| Formula | Space group | Functional | Remark | ΔH_mix relative to LaBiO4 (C2/c) and LaSbO4 (C2/c) [meV/atom] |
|---|---|---|---|---|
| La2BiSbO8 | C2 | rSCAN | doubtful: it includes the strain energy of another functional's geometry | 6.783 |